Computed values

Formula  Space group  Case  Functional  Result
Sc-Ni-Ag compound Sc2NiAg  #123  (110) face, 6.7 Å film  PBEsol  workfunction 3.5 eV
silver tin arsenide AgSn2As3  #9  C replacing As (site 1 of 3), 1 in 18  r2SCAN  a-axis length 7.342 Å; b lattice parameter 12.76 Å; c-axis length 7.257 Å; average distance from the dopant site to its 4 nearest neighbors 2.201 Å; per-atom volume change ΔV/V0 -3.349 %